## manganese metasilicate clinopyroxene
r2SCAN+U results
maximum local magnetic moment: 4.23 μ_B
Js: 0.00 T
energetic preference for ferromagnetism over the lowest-lying alternative ordering: -15 meV per magnetic atom

## Y2CrNiSi4 (yttrium chromium nickel silicide) (Pmmn), (010) surface
r2SCAN results
surface energy: 1.45 J/m^2

## Nb4Si (R32), no spin
r2SCAN results
atomic volume: 16.9 Å3/atom

## B2F10O24P8Zr3 (P-1)
r2SCAN+rVV10 results
B0: 24 GPa

## In5BiSe (indium bismuth selenide) (P6/mmm)
r2SCAN+rVV10 results
mass density: 7.35 g/cm³
decomposition energy (negative if stable): 216 meV atom⁻¹
cohesive energy per atom: 2.62 eV per atom
D(EF): 0.39 per eV per atom

## NiPd5Tl2H2 (nickel palladium thallium hydride) (P4/mmm)
PBEsol results
rigidity modulus: 56 GPa
E-modulus: 151 GPa

## BiMnF6 (bismuth manganese fluoride) (P21/c)
r2SCAN+U+rVV10 results
E_f: -2.68 eV per atom

## Ba5C2F2 (C2/m)
r2SCAN results
atomic volume: 36.2 Å3/atom